DFT results

Crystal  Space group  Functional  Result
FeIrRhTa  I4̄m2, tetragonal  r2SCAN  volume 14 Å³ per atom
TiVMoMn  P4mm  r2SCAN  plasma frequency 3.59 eV; rms Fermi velocity 2.41 ×10⁵ m/s; resistivity times mean free path 10.5 ×10⁻¹⁶ Ω m²; lowest plasma frequency 1.35 eV; highest plasma frequency 4.29 eV; resistivity times mean free path along best axis 7.46 ×10⁻¹⁶ Ω m²
CoK₆S₄  P6₃mc, hexagonal  r²SCAN+rVV10  elastic constant (C11) 47.4 GPa; elastic constant (C12) 19.0 GPa; elastic constant (C13) 18.9 GPa; elastic constant (C33) 35.6 GPa; elastic constant (C44) 14.4 GPa
Li4ScPu3Se8  R-3m  r2SCAN  electrons per atom (filled shells, Sc 3d) 1.6; electrons per atom (filled shells, Pu 6d) 2.1; electrons per atom (filled shells, Pu 5f) 5.3; band centre from the valence band top (filled shells, Pu 5f) -0.72 eV; electrons per atom (filled shells, Se 4p) 4.7; band centre from the valence band top (filled shells, Se 4p) -2.70 eV
B₃FeW₃  Cmcm, orthorhombic  r2SCAN  bulk modulus 337 GPa
FNTl  P2₁/c, monoclinic  r²SCAN+rVV10  volume 21 Å³ per atom
AgGeLiO₃  Pnma, orthorhombic  HSE06  calculated least direct gap 3.25 eV; calculated band gap with spin-orbit coupling 2.49 eV
Bi3AsSe3  P21/m  r²SCAN+rVV10  electron effective mass 0.23 electron masses
GaHf₄N₂Sn  P6̄m2, hexagonal  r2SCAN  reflectance (450 nm) 55 %; reflectance (550 nm) 52 %; reflectance (633 nm) 51 %; reflectance (650 nm) 51 %
F₆HTiTl  P1, triclinic  r2SCAN  field gradient Vzz (Tl) -3.16 ×10²¹ V/m²; field gradient's asymmetry (Tl) 0.31; field gradient Vzz (Ti) -5.25 ×10²¹ V/m²; field gradient's asymmetry (Ti) 0.60; quadrupole coupling size (Ti) 31.3 MHz; highest NQR line (Ti) 6.47 MHz
CrS₃Y  Pnma, orthorhombic  r2SCAN  site moments (Cr) 2.73 μB
LiPPdSe₄  I4/mcm, tetragonal  r²SCAN shifted to the HSE06 gap  calculated onset above band gap 0.67 eV; onset of direct absorption at 10 per μm 2.44 eV; direct absorption at 589 nm 0.30 per μm; efficiency of an ideal solar cell 0.5 μm thick by direct absorption 12.6 %
C₈H₁₀N₆O₂  P2₁/c, monoclinic  r²SCAN+rVV10  volume 9 Å³ per atom
C₁₈H₁₆FNO₂  P2₁, monoclinic  r²SCAN+rVV10  formation energy -0.2 eV per atom
Cs4ZnO3  P21/c  r²SCAN+rVV10  electron effective mass 0.41 electron masses
V2CrNi9  P4/mmm  r2SCAN  magnetic moment 0.4 μB per atom